Crystal, Case, Method, Mean bond length of hafnium atoms [Å]
"P21/c-phase Hf0.5Zr0.5O2 with 6.25% of cation sites La, 3.12% of cation sites Ce and 1.56% of O sites vacant to compensate charge", "zero stress, one Zr15Hf14La2CeO63 special quasirandom structure (SQS)", r2SCAN+rVV10, 2.130